| Crystal | Symmetry | System | Theory | Remark | CBM effective mass [m_e] |
|---|---|---|---|---|---|
| monoclinic Mg₄HgPbSe₄Te₂ | #8 | -3% biaxial strain in the (010) plane | DFT-r2SCAN | - | 0.25 |
| cubic SrSiCl₆ | #225 | on the lattice of BaSiCl6 | DFT (LDA) | - | 0.44 |
| orthorhombic Ca₂MgTe₃ | #71 | - | DFT-HSE06 | doubtful | 0.35 |
| trigonal BaNbSbO₆ | #149 | - | DFT (LDA) | - | 0.63 |
| trigonal ordered In₀.₂₅Al₀.₇₅Sb₀.₂₅As₀.₇₅ | #156 | - | AM05 | - | 0.08 |
| BaCdAsF | P4/nmm | +1.5% uniaxial strain along [001], other dimensions held | DFT (LDA) | - | 0.23 |
| urea phase IV (CH₄N₂O) | - | at 0.5 GPa | rVV10 | doubtful | 1.08 |
| triclinic CaAgAuSiTe₃Se | #1 | - | DFT-PBEsol | - | 0.51 |
| MgLa2GeO6 | R-3 | - | DFT (LDA) | - | 1.67 |
| rhombohedral ZnTiF₆ | #148 | - | MS-B86bl | doubtful | 4.83 |
| orthorhombic N | #71 | at 3 GPa | MS0 | - | 1.55 |
| rhombohedral COTe | #160 | - | vdW-DF-cx | - | 1.16 |
| orthorhombic LiSb₃O₄Br₂ | #38 | - | DFT-PBEsol | - | 0.55 |
| monoclinic ordered Sn₀.₅Ge₂Si₀.₅N₄ | #6 | +1.8% shear strain between [100] and [010] | mBJ | - | 0.32 |
| tetragonal MgAg₂SiTe₄ | #121 | - | DFT-r2SCAN | - | 0.15 |
| SrPb2Te3 | Immm | - | DFT-PBEsol | - | 0.15 |